Computed values

Task: estimate the DD-RSH-CAM result for a platinum-for-beryllium substitution in bromellite (BeO).
Answer: nearest-neighbour Pt–O distance, charge state +3 1.85 Å, Pt displacement from the ideal lattice site, charge state +3 0.28 Å, nearest-neighbour Pt–O distance, charge state +2 1.91 Å, Pt displacement from the ideal lattice site, charge state +2 0.50 Å, nearest-neighbour Pt–O distance, charge state +1 1.96 Å and Pt displacement from the ideal lattice site, charge state +1 0.29 Å

Task: estimate the HSE06 result for a platinum-for-cerium substitution in cubic CeO2.
Answer: nearest-neighbour Pt–O distance, charge state -2 1.99 Å and Pt displacement from the ideal lattice site, charge state -2 1.30 Å

Task: estimate the HSE06 result for Pt on Nb's site in B-Nb2O5 in C2/c.
Answer: nearest-neighbour Pt–O distance, charge state -1 1.96 Å, Pt displacement from the ideal lattice site, charge state -1 0.23 Å, nearest-neighbour Pt–O distance, charge state -2 1.97 Å, Pt displacement from the ideal lattice site, charge state -2 0.21 Å, nearest-neighbour Pt–O distance, charge state -3 1.97 Å and Pt displacement from the ideal lattice site, charge state -3 0.24 Å

Q: What does r2SCAN give for an interstitial platinum atom in paratellurite (O2Te) (remark: this charge state isn't settled)?
A: The nearest-neighbour Pt–O distance, charge state +4 is 1.96 Å, the nearest-neighbour Pt–O distance, charge state +2 is 1.99 Å, the nearest-neighbour Pt–O distance, charge state 0 is 1.99 Å, the nearest-neighbour Pt–O distance, charge state -2 is 2.06 Å and the nearest-neighbour Pt–O distance, charge state -3 is 2.07 Å.

Task: estimate the r2SCAN result for an interstitial platinum atom in rhombohedral BaO3Ti in R3m, rhombohedral.
Answer: nearest-neighbour Pt–O distance, charge state +5 1.90 Å, nearest-neighbour Pt–O distance, charge state +4 1.94 Å, nearest-neighbour Pt–O distance, charge state +3 1.94 Å and nearest-neighbour Pt–O distance, charge state +2 2.03 Å